Computed values

Task: estimate the r²SCAN+rVV10 result for tetragonal ZnNiLaGe2 (space group I-4m2, tetragonal).
Answer: formation energy -0.66 eV/atom

Q: What does DFT (r2SCAN) give for tetragonal GaY2La (space group P4/mmm, tetragonal)?
A: The formation energy is -0.24 eV/atom.

Q: What does DFT (r2SCAN) give for tetragonal AlRe2Si2 (space group I4/mmm, tetragonal)?
A: The formation energy is -0.41 eV/atom.

Task: estimate the r²SCAN+rVV10 result for tetragonal CsCl4 (space group I4_1/amd, tetragonal).
Answer: formation energy -0.87 eV/atom

Task: estimate the DFT (r2SCAN) result for monoclinic BiHo3O3 (space group C2/m, monoclinic).
Answer: formation energy -3.10 eV/atom

Q: What does r²SCAN+rVV10 give for cubic K3SBr (space group Pm-3m, cubic)?
A: The formation energy is -1.37 eV/atom.

Task: estimate the r²SCAN+rVV10 result for orthorhombic GaInS2 (space group Pmn2_1, orthorhombic).
Answer: formation energy -0.69 eV/atom

Task: estimate the r²SCAN+rVV10 result for NbO2(ClO2) (space group Pc).
Answer: formation energy -1.53 eV/atom